DFT results

Q: What does PBE0-D3(BJ) on r²SCAN+rVV10 geometries give for one N2 molecule in glassy SnO2 (remark: not checked against measurements; a learned potential made the glass; for the intact gas, which may also react with the glass)?
A: The ΔE_sol (free gas → lowest-energy site, negative if exothermic, median over 5 cells) is 1.42 eV.